Computed values

Compound & Symmetry & Method & Result \\
\hline
tetragonal potassium superoxide & I4/mmm & r²SCAN+rVV10 & spin moment of O 0.33 μB \\
Al1 S8 V4 & F-43m & r²SCANh & spin moment of V 1.63 μB \\